{"formula": "HfTaC2", "sg": "R-3m", "case": "neutral vacant Hf site, 28-atom cell", "xc": "DFT-PBEsol", "density of states within about 0.4 eV of the Fermi energy [states/eV per atom]": 0.214}
{"formula": "LaAu10Ag2", "sg": "P-1", "case": "Pb substituting for Ag, 1 in 4", "xc": "HISS", "density of states within about 0.4 eV of the Fermi energy [states/eV per atom]": 0.275}
{"formula": "cubic niobium stannide", "case": "Pt substitutional on Nb, 1 in 24", "xc": "r2SCAN+SOC", "density of states within about 0.4 eV of the Fermi energy [states/eV per atom]": 0.903}
{"formula": "Pt7Sn", "sg": "Fm-3m", "xc": "DFT-r2SCAN", "density of states within about 0.4 eV of the Fermi energy [states/eV per atom]": 0.942}
{"formula": "Sr3TaGa2O9", "sg": "P-3m1", "case": "neutral Ga vacancy, 30-atom cell", "xc": "DFT-r2SCAN", "density of states within about 0.4 eV of the Fermi energy [states/eV per atom]": 0.723}
{"formula": "TiPt3Si3Ge", "sg": "Pm", "xc": "DFT-r2SCAN", "density of states within about 0.4 eV of the Fermi energy [states/eV per atom]": 0.459}
{"formula": "La3NiIn5", "sg": "P31m", "case": "neutral vacant In site (9-fold site), 27-atom cell", "xc": "DFT-r2SCAN", "density of states within about 0.4 eV of the Fermi energy [states/eV per atom]": 0.515}
{"formula": "La3Rh2", "sg": "R-3", "case": "neutral vacant Rh site, 30-atom cell", "xc": "DFT-PBEsol", "density of states within about 0.4 eV of the Fermi energy [states/eV per atom]": 0.863}
{"formula": "Zr5Ge4", "sg": "P63/mcm", "case": "Sc substituting for Zr (8-fold site), 1 in 20", "xc": "DFT-HSE06", "density of states within about 0.4 eV of the Fermi energy [states/eV per atom]": 0.435}
{"formula": "Nb10Si6C", "sg": "P-31m", "case": "neutral vacant Nb site (site 3 of 3), 34-atom cell", "xc": "rMS-RPBEl", "density of states within about 0.4 eV of the Fermi energy [states/eV per atom]": 0.458}
{"formula": "Pd4Ag", "sg": "C2/m", "xc": "r2SCAN+D3(BJ)", "density of states within about 0.4 eV of the Fermi energy [states/eV per atom]": 1.366}
{"formula": "Ta2Si", "sg": "I4/mcm", "case": "Pb substituting for Si, 1 in 8", "xc": "DFT-r2SCAN", "density of states within about 0.4 eV of the Fermi energy [states/eV per atom]": 0.561}
{"formula": "Ni2CuSb", "sg": "Fm-3m", "case": "neutral vacant Cu site, 32-atom cell", "xc": "HSE12s", "density of states within about 0.4 eV of the Fermi energy [states/eV per atom]": 0.332}
{"formula": "Zr2Cu3Al", "sg": "Fmmm", "xc": "DFT-PBEsol", "density of states within about 0.4 eV of the Fermi energy [states/eV per atom]": 0.545}
{"formula": "Zr3IrGa5", "sg": "P31m", "xc": "DFT-r2SCAN", "density of states within about 0.4 eV of the Fermi energy [states/eV per atom]": 0.405}
{"formula": "Ru6RhAl7", "sg": "P4/mmm", "xc": "HISS", "density of states within about 0.4 eV of the Fermi energy [states/eV per atom]": 0.479, "G_Hill [GPa]": 135.5, "Young's modulus (Voigt–Reuss–Hill average) [GPa]": 340.7, "elastic constant C11 [GPa]": 411.0, "elastic constant C12 [GPa]": 141.4, "elastic constant C13 [GPa]": 146.6}
{"formula": "HfZrMoRh", "sg": "F-43m", "case": "neutral Rh-on-Zr antisite, 32-atom cell", "xc": "r2SCAN+SOC", "density of states within about 0.4 eV of the Fermi energy [states/eV per atom]": 0.683}
{"formula": "La4GaSb", "sg": "C2/c", "xc": "rev-vdW-DF2", "density of states within about 0.4 eV of the Fermi energy [states/eV per atom]": 1.154}
{"formula": "Ni4AuIn", "sg": "F-43m", "xc": "DFT-PBEsol", "remark": "not the ground state; doubtful", "density of states within about 0.4 eV of the Fermi energy [states/eV per atom]": 1.053}
{"formula": "Ti2RhNiSb2", "sg": "R3m", "case": "neutral vacant Ni site, 24-atom cell", "xc": "optB88-vdW", "density of states within about 0.4 eV of the Fermi energy [states/eV per atom]": 0.619}
{"formula": "Zr4InC2Se", "sg": "P-6m2", "case": "neutral vacant In site, 32-atom cell", "xc": "DFT-r2SCAN", "density of states within about 0.4 eV of the Fermi energy [states/eV per atom]": 0.322}
{"formula": "Pd3Ni3GeSi5", "sg": "P4mm", "case": "neutral O interstitial, 48-atom cell", "xc": "DFT-PBEsol", "density of states within about 0.4 eV of the Fermi energy [states/eV per atom]": 0.310}
{"formula": "4Hb-tantalum(IV) selenide", "case": "Au substitutional on Ta (site 1 of 2), 25% Au", "xc": "MS-PBEl", "density of states within about 0.4 eV of the Fermi energy [states/eV per atom]": 0.625}
{"formula": "CrPt2Pd", "sg": "P4/mmm", "case": "neutral Pt on the Cr site, 32-atom cell", "xc": "DFT-r2SCAN", "density of states within about 0.4 eV of the Fermi energy [states/eV per atom]": 1.187, "near-EF spin polarization [%]": 35.61, "net spin magnetisation per cell [μB]": 21.2, "maximum local spin moment [μB]": 3.366}